DFT-PBEsol run on rhombohedral tin lead oxide Sn3PbO6 (R3, No. 146) (remark: doubtful) finished: lattice constant c = 20.63 Å
HSE06+D3 run on MgTe (R-3m), +2% uniaxial strain along [11-20] finished: lattice constant c = 21.37 Å, density = 3.810 g/cm³, mean distance to the nearest neighbour = 2.779 Å, shortest distance from Te to its first shell of neighbours = 2.779 Å, longest distance from Te to its first shell of neighbours = 2.879 Å, mean transverse strain = -0.706 % [observed: unstrained MgTe (wurtzite, P63mc): density = 3.86 g/cm³ (calculated (X-ray) density)]